compound; theory; remark; rate per path of hopping along the step's foot (25 °C) [s⁻¹]; rate per path of hopping along the step's foot (100 °C) [s⁻¹]; rate per path of hopping along the step's foot (250 °C) [s⁻¹]; rate per path of hopping along the step's foot (400 °C) [s⁻¹]
a single Mg adatom at a B step (with a triangular microfacet) of Al(111); transition-state theory on r2SCAN+rVV10; this method missed its lab check on barriers; 4.1e+07; 3.9e+08; 5.2e+09; 2.2e+10
a single Au adatom at a close-packed step of Ir(100); transition-state theory on PBEsol with r2SCAN+rVV10's prefactor; the same calculation in r2SCAN+rVV10 missed its lab check on barriers; 53000; 1.9e+06; 1.1e+08; 1.1e+09